Computed values

## the reaction Ru(Cp)* + O* → Ru(cyclo[CCHCHCHCH])* + OH* on Ru(10-15)
rev-vdW-DF2 results
remark: this method missed its lab check; the barrier may be far too high, as the path may not begin at the reactant's lowest pose
activation barrier from the separately adsorbed reactants: 1.55 eV

## surface step MoO2(C2H5)I* + H* → MoO2I* + C2H6* on the (110) face of molybdenum
rev-vdW-DF2 results
remark: this method missed its lab check; only an estimate, as no saddle converged
activation barrier from the separately adsorbed reactants: 0.92 eV